Q: What does r2SCAN give for F-43m BP with [Ge_B] = 2.7×10²¹ cm⁻³ (6.25% of B sites) (neutral dopants arranged periodically, fixed undoped r2SCAN cell, without spin-orbit interaction) (remark: the same calculation in HSE06 missed its lab check)?
A: The m*_opt (electrons) is 0.438 m_0 and the bare plasma energy is 2.90 eV.

Q: What does PBEsol ΔSCF on r2SCAN+rVV10 geometries give for a Cl atom (bonded to Si, and to Al of the surface; one of 2 alike) of intact adsorbed Si2Cl6 on bare, unpassivated (10-10) AlN (adsorption density 1.08 nm⁻²) (remark: not checked against measurements; at best metastable, as a reacted form is lower)?
A: The Cl 2p3/2 XPS chemical shift referenced to the Cl atom bonded to Si in the free Si2Cl6 molecule is -0.31 eV.